DFT (r2SCAN) run on copper gallium sulfide (Pca21, orthorhombic), (010) surface finished: specific surface energy = 0.5 J/m^2
DFT (r2SCAN) run on SmNiB4 (Cmmm), (221) surface, no spin finished: specific surface energy = 1.8 J/m^2
DFT (r2SCAN) run on Ag3Au3Ge4Si6P12 (R3m), (11-20) surface finished: specific surface energy = 1.1 J/m^2
r2SCAN+rVV10 run on KPOF5 (P-1, triclinic), (100) surface finished: specific surface energy = 0.2 J/m^2
DFT (LDA) run on U8TiMo2Ru (Pmmm, orthorhombic), (011) surface finished: specific surface energy = 2.5 J/m^2
DFT (r2SCAN) run on Re6IrB3 (P63mc), (11-21) surface finished: specific surface energy = 3.4 J/m^2
r2SCAN+rVV10 run on Ag3CdIn4 (P1), (001) surface finished: specific surface energy = 0.6 J/m^2
DFT (r2SCAN) run on LaNdRhIrO6 (R3, rhombohedral), (0001) surface (remark: may be polar) finished: specific surface energy = 1.5 J/m^2
r2SCAN+U run on LiAgCo2O4 (P63/mmc, hexagonal), (0001) surface, non-spin-polarized finished: specific surface energy = 1.2 J/m^2
r2SCAN+rVV10 run on Li2Cd3GeTe3SeS2 (P1), (011) surface finished: specific surface energy = 0.5 J/m^2
DFT (r2SCAN) run on NaLi3Be2F8 (Pmma, orthorhombic), (013) surface finished: specific surface energy = 0.4 J/m^2
r2SCAN+U run on Zn2WO4 (C2/c, monoclinic), (22-1) surface finished: specific surface energy = 0.4 J/m^2
DFT (r2SCAN) run on PbSn2O6 (Pbcn, orthorhombic), (210) surface finished: specific surface energy = 1.4 J/m^2
DFT (r2SCAN) run on tetragonal germanium phosphide, (101) surface finished: specific surface energy = 0.3 J/m^2
DFT (r2SCAN) run on Cs2RbKHf2Mo2N8 (P21, monoclinic), (111) surface (remark: may be polar) finished: specific surface energy = 1.1 J/m^2
DFT (r2SCAN) run on Hf2BAs (P63/mmc, hexagonal), (20-21) surface finished: specific surface energy = 1.9 J/m^2